the surface reaction CH<sub>3</sub>OH_ads → CH<sub>2</sub>OH_ads + H_ads on Rh(111) with 11.9 × 10¹⁴ cm⁻² of preadsorbed F (1.01 nm² cell) was studied in harmonic transition-state theory on RPBE//rev-vdW-DF2 (remark: includes a transfer of charge that depends on the cell, and is probably overstated; the barrier may be too high, as the path starts above the reactants' lowest state; only an estimate, as no saddle converged), where its log10(k<sub>rev</sub>/s⁻¹) at 300 °C, per site at unit coverages equals -2.4. the reaction AlH2(Cp)* → AlH2* + (Cp)* on Al-terminated Ni2Al3(10-11) was studied in harmonic transition-state theory on r2SCAN+rVV10//rev-vdW-DF2 (remark: the same calculation in rev-vdW-DF2 missed its lab check on barriers; an earlier saddle may be higher; no saddle was found on the path), where its log10(k<sub>rev</sub>/s⁻¹) at 300 °C, per site at unit coverages equals 8.0 and its log10 of the probability of reaction per surface impingement from the gas at 300 °C equals 0.0. the reaction Si2H6* → 2 SiH3* on Ir(111) precovered with 3.1 acac per nm² (1.61 nm² cell, acac: acetylacetonate) was studied in harmonic transition-state theory on RPBE//rev-vdW-DF2 (remark: a bond is so stretched that an adsorbate may be little more than its pieces; the layer rearranges into a higher form than its reference, and a lower one may exist; the layer has a lower arrangement that the search missed; the search may have missed a lower arrangement of the layer; the path may rise further; only an estimate, as no saddle converged), where its log10(k<sub>rev</sub>/s⁻¹) at 300 °C, per site at unit coverages equals -10.4. the reaction MoO2Cl2* + SiI3* → MoO2Cl* + SiClI3* on Si-terminated hexagonal MoSi2(10-11) was studied in harmonic transition-state theory on r2SCAN+rVV10//rev-vdW-DF2 (remark: the same calculation in rev-vdW-DF2 missed its lab check on barriers; a lower path, on which other bonds change too, may exist), where its log10(k<sub>rev</sub>/s⁻¹) at 300 °C, per site at unit coverages equals -0.5. Within harmonic transition-state theory on optB88-vdW//rev-vdW-DF2, cleavage of SiCl<sub>3</sub>* into SiCl<sub>2</sub>* and Cl* on CsCl-structured RuSi(110) with Ru/Si termination and 14.4 preadsorbed Si per nm² (0.97 nm² cell) (remark: the same calculation in rev-vdW-DF2 missed its lab check on clean surfaces' barriers; the surface itself rearranges) is found to have a log10(k<sub>rev</sub>/s⁻¹) at 300 °C, per site at unit coverages of 6.0. Within harmonic transition-state theory on RPBE//rev-vdW-DF2, iodine transfer to the surface (SiH<sub>2</sub>I<sub>2</sub>* → SiH<sub>2</sub>I* + I*) on tetragonal WSi<sub>2</sub>(112) with Si termination and an initial I adatom density of 5.6 nm⁻² (1.24 nm² cell) (remark: the surface itself rearranges; the layer rearranges into a higher form than its reference, and a lower one may exist; an adsorbed state may be short-lived; the layer has a lower arrangement that the search missed; may include a further rebuilding of the surface) is found to have a log10(k<sub>rev</sub>/s⁻¹) at 300 °C, per site at unit coverages of 5.6. Within harmonic transition-state theory on optB88-vdW//rev-vdW-DF2, the reaction HfI4* + SiCl3* → HfI3* + SiCl3I* on Si-terminated HfSi(210) (axes b < c < a) (remark: the same calculation in rev-vdW-DF2 missed its lab check on barriers; an adsorbate has partly split; close to its periodic image, so may depend on the cell's size; the barrier may be too low, as DFT didn't follow the whole path; a much lower path may exist) is found to have a log10(k<sub>rev</sub>/s⁻¹) at 300 °C, per site at unit coverages of 6.7. the reaction SiCl* → Cl* + Si* on Ni-terminated δ-Ni2Si(100) (axes b < a < c) precovered with 15.3 Si per nm² (1.05 nm² cell) was studied in harmonic transition-state theory on optB88-vdW//rev-vdW-DF2 (remark: the same calculation in rev-vdW-DF2 missed its lab check on clean surfaces' barriers; the barrier may be too high, as the path starts above the reactants' lowest state), where its log10(k<sub>rev</sub>/s⁻¹) at 300 °C, per site at unit coverages equals 5.0.